Computed values

Task: estimate the r2SCAN+rVV10 result for Mn2CrSnS6 [R3] (remark: doubtful: the average over energy may be far from the value at the Fermi level itself, and can even change the other way).
Answer: mean density of states in a window of roughly ±0.2 eV centred on E_F 0.304 states/eV per atom and spin polarisation in the vicinity of the Fermi level 63.44 %

Q: What does r²SCAN give for Lu₂ScInN [P4/mmm, #123] (keeping the Y₂ScInN lattice)?
A: The mean density of states in a window of roughly ±0.2 eV centred on E_F is 0.480 states/eV per atom, the Hill shear modulus is 67.35 GPa, the VRH Young's modulus is 158.1 GPa, the C11 is 160.9 GPa, the C12 is 27.86 GPa and the C13 is 45.22 GPa.

Task: estimate the mBEEF result for Cu5S [C2/m].
Answer: mean density of states in a window of roughly ±0.2 eV centred on E_F 0.314 states/eV per atom

Task: estimate the vdW-DF-cx result for Ru₃Ni [Pmm2, #25] (+1.5% biaxial strain in (001), no Poisson relaxation).
Answer: mean density of states in a window of roughly ±0.2 eV centred on E_F 1.059 states/eV per atom and average Fermi velocity 3.447 10⁵ m/s